crystal; space group; system; method; enthalpy of solution of Ni substituting for Ru [eV]; heat of solution of nickel on the ruthenium sublattice at the solubility limit [eV]; Ni_Ru defect relaxation volume ΔV_rel [Å3]; binding energy between a vacancy and substitutional nickel on the ruthenium site [eV]
hexagonal Ru₂B₃; P6₃/mmc, No. 194; dilute Ni impurity; r2SCAN meta-GGA; 0.86; 1.29; -2.3; 0.32